DFT results

Sr3Sn2O7 [Cmcm]; r2SCAN; magnetic moment: 0.00 μB/atom
MgHg2CdTe4 [I-42m]; r2SCAN+rVV10; magnetic moment: 0.00 μB/atom